First-principles data

formula, space group, theory, result
hexagonal CaPt2Cu3, P6/mmm, r2SCAN meta-GGA, NN Cu–Cu separation 2.57 Å; nearest-neighbour bond length d(Pt–Cu) 2.57 Å; nearest-neighbour bond length d(Ca–Pt) 2.97 Å
monoclinic ScZrC, C2/m, r2SCAN meta-GGA, nearest-neighbour bond length d(Zr–C) 2.27 Å; nearest-neighbour bond length d(Sc–C) 2.29 Å